Simulation summary

r2SCAN+rVV10 run on tetragonal tin(II) oxide, Pt(Sn) defect, 1 in 16 finished: mean density of states in a window of roughly ±0.4 eV centred on EF = 0.026 states/eV per atom
r2SCAN run on Ge8Si5C3 (Cm, monoclinic), P(Si) defect (site 1 of 5), 1 in 15 finished: mean density of states in a window of roughly ±0.4 eV centred on EF = 0.145 states/eV per atom
r2SCAN+SOC run on CuPd3Y4 (Pmm2, orthorhombic), Pd(i)^{×} defect, 32-atom cell finished: mean density of states in a window of roughly ±0.4 eV centred on EF = 0.637 states/eV per atom
optPBE-vdW run on Bi4Ba3O12 (Im-3, cubic), V(Bi)^{×} defect, 38-atom cell finished: mean density of states in a window of roughly ±0.4 eV centred on EF = 0.650 states/eV per atom
PBEsol run on RhBa4O6 (I4/mmm, tetragonal), La(Ba) defect (6-fold site), 1 in 12 finished: mean density of states in a window of roughly ±0.4 eV centred on EF = 0.303 states/eV per atom
optB88-vdW run on Sn3Ge3Si (Cm, monoclinic) finished: mean density of states in a window of roughly ±0.4 eV centred on EF = 0.068 states/eV per atom
rev-vdW-DF2 run on Sn6Pt2SrBa (Amm2, orthorhombic) finished: mean density of states in a window of roughly ±0.4 eV centred on EF = 0.371 states/eV per atom
r2SCAN run on InAg2Zr (P4mm, tetragonal), Zr(Ag)^{×} defect (12-fold site), 32-atom cell finished: mean density of states in a window of roughly ±0.4 eV centred on EF = 0.592 states/eV per atom